Calculations on the (010) surface of TiSi (space group Cmmm) (6.2 Å film) with WC yield an average DOS within approximately ±0.2 eV of the Fermi level of 0.761 states/eV per atom.
Experimentally, SiC (P63mc) has a density of 3.2 g/cm³ (2H wurtzite, single crystal, X-ray density, X-ray diffraction). Calculations on 2H-silicon carbide with DFT (PBEsol) yield a mass density of 3.214 g/cm³, a mean NN distance of 1.884 Å and a mean bond length at the C site for 4-fold coordination of 1.888 Å.